First-principles data

| Compound | Case | Method | Remark | out-of-plane IR intensity per cell [km/mol] |
|---|---|---|---|---|
| α-cristobalite SiO2(101) surface with 4.9 single silanol groups per nm² | band of the Si-O stretch of OH bonded to Si (mixed with the motion of the slab's own bonds; bend of OH bonded to Si; the lower in wavenumber of 2 such; one mode per cell) at the reacting site after the step O-HfI3* + H2S → O-HfI2(SH)* + HI (earlier: HfI4 binds at O-H and loses I as HI), slab model with a cell area of 1.6 nm² | r2SCAN+rVV10 | not checked against measurements; the product may have lower forms | 53 |